Calculated properties

monticellite (CaMgO$_{4}$Si) was studied in r²SCAN (on a learned potential's structures, which DFT didn't relax again where its forces were small, with any size correction from that potential's own relaxations), where its E$_{m}$ (H_i, 3D) equals 0.387 eV. Within r²SCAN (on a learned potential's structures, which DFT didn't relax again where its forces were small, with any size correction from that potential's own relaxations), zircon GdO$_{4}$V is found to have an E$_{m}$ (H_i, 3D) of 0.597 eV. corundum-type In$_{2}$O$_{3}$ was studied in r²SCAN (on a learned potential's structures, which DFT didn't relax again where its forces were small, with any size correction from that potential's own relaxations), where its E$_{m}$ (H_i, 3D) equals 0.707 eV. InNaO$_{6}$Si$_{2}$ clinopyroxene was studied in r²SCAN (on a learned potential's structures, which DFT didn't relax again where its forces were small, with any size correction from that potential's own relaxations), where its E$_{m}$ (H_i, 3D) equals 1.373 eV.